First-principles data

Task: estimate the r2SCAN+rVV10 result for polar orthorhombic (Pca21) HfO2 with Ca on 3.12% of the cation sites, compensating vacancies on 1.56% of the O sites and uncompensated vacancies on 3.12% of the O sites (stress-free, one quasi-random Hf31CaO61 cell).
Answer: mass per unit volume 10.257 g/cm³ and effective infrared-active mode frequency 311 cm⁻¹